First-principles data

Ca2Pt4Zn3Ga (space group P-4m2) was studied in r2SCAN meta-GGA, where its average QTAIM atomic volume of Ca equals 13.7 Å³, its average QTAIM atomic volume of Pt equals 25.4 Å³, its average QTAIM atomic volume of Zn equals 13.7 Å³ and its average QTAIM atomic volume of Ga equals 14.7 Å³. Within r2SCAN meta-GGA, Cr5Rh6Cu (space group Immm) is found to have an average QTAIM atomic volume of Cr of 10.3 Å³, an average QTAIM atomic volume of Rh of 16.4 Å³ and an average QTAIM atomic volume of Cu of 11.2 Å³.